Computed values

r²SCAN+rVV10 on rescaled rev-vdW-DF2 geometries gives inward diffusion of F at the Cu(111) surface (2.0 F atoms/nm², from its most stable site up to 2.15 Å deep to that 2.15 to 4.3 Å deep) (remark: not checked against measurements; the saddle leads to a state with a displaced host atom; not the effective barrier, as the route passes a lower minimum that would trap the atom) a saddle-point energy relative to the initial site, ZPE not included of 0.58 eV.

rev-vdW-DF2 gives inward migration of hydrogen at the Co/Si-terminated (100) surface of CoSi (the most weakly bound atom of an adsorbed layer of 10.3 H atoms/nm² (8 per cell), with the others left on the surface, from its most stable site up to 2.15 Å deep to that 2.15 to 4.3 Å deep) (remark: not checked against measurements; metastable, as a structure with two adatoms bonded lies lower; a lower minimum on the outer side makes the barrier from there higher; not the effective barrier, as the route passes a lower minimum that would trap the atom) a saddle-point energy relative to the initial site, ZPE not included of 0.65 eV.

BEEF-vdW on rescaled rev-vdW-DF2 geometries predicts that outward migration of phosphorus at Ru(101̄1) (1.5 P atoms/nm², from its most stable site 2.15 to 4.3 Å deep to that on the surface) (remark: not checked against measurements; metastable, as a structure with a displaced host atom lies over 1 eV lower; the saddle leads to a state with a displaced host atom; not the effective barrier, as the route passes a lower minimum that would trap the atom) has a saddle-point energy relative to the initial site, ZPE not included of 0.10 eV.